Crystal	Functional	Normal stiffness [GPa/nm]	Shear stiffness [GPa/nm]	Gap between the layers' outermost nuclei [Å]
bilayer TaSe2I2	r2SCAN+rVV10	36.1	8.39	2.63
two-layer TaFe2Te3 slab	r2SCAN+rVV10	54.1	15.3	3.19